Simulation summary

When trigonal Mo2S2SeTe (space group #156) (-1% biaxial strain parallel to (0001)) is calculated with r2SCAN+rVV10, the hole mass (harmonic mean over directions) is 1.127 m_e, the energy relative to the unstrained cell is 3.225 meV/atom and the mean in-plane stress, positive in tension is -2.424 GPa.

When CsCl-type cobalt monosilicide (-1.6% axial strain in the [001] direction) is calculated with GW (G0W0 from PBEsol), the density of states within about 0.2 eV of the Fermi level is 0.828 states/eV per atom and the spin polarisation near the Fermi level is -57.47 %.

When hexagonal KLuO2 (space group #194) (pressurized to 10 GPa) is calculated with LDA, the volume is 13 Å³ per atom.

We ran mTASK on monoclinic benzene (C6H6) (+1.5% biaxial strain parallel to (001)) and found that its mean electron mass is 2.19 electron masses.